Formula; Symmetry; System; Functional; E_vac − E_VBM [eV]
Gd2S3-type yttria; Pnma, orthorhombic; (001) facet, d_slab = 19.2 Å; r²SCAN; 4.10
Cu2SnS2Se; Cmc21, orthorhombic; (110) facet, d_slab = 5.8 Å; r²SCAN+SOC; 5.18
B4PAs2Sb; Cm; (010) surface, 6.8 Å film; PBEsol; 5.27
thallium(I) fluoride (TlF); -; (010)-cut slab, with a thickness of about 9 Å; LDA; 5.76
MgZnO2; P4/nmm; (100) surface, 4.5 Å film; HSE06; 5.06
Pb3CdSnS5; R3m, rhombohedral; (11-20) facet, d_slab = 6.1 Å; PBEsol; 4.33
MgCdHgTe3; Cm, monoclinic; (010) facet, d_slab = 4.6 Å; SCAN+rVV10; 5.61
double perovskite La2ZnPtO6; -; (010) facet, d_slab = 5.7 Å; HISS; 6.58